| Compound | Theory | Remark | Reaction threshold energy from thermochemistry at 0 K [eV] |
|---|---|---|---|
| the gas-phase dissociative electron attachment e⁻ + GeH3(NHMe) → GeH3 + NHMe⁻ | B2GP-PLYP-D3(BJ)//ωB97X-D3(BJ) | not checked against measurements | 2.93 |
| dissociative electron attachment to gas-phase SiFClI2 yielding Cl⁻ and SiFI2 | PBE0-D3(BJ)//ωB97X-D3(BJ) | not checked against measurements | 0.90 |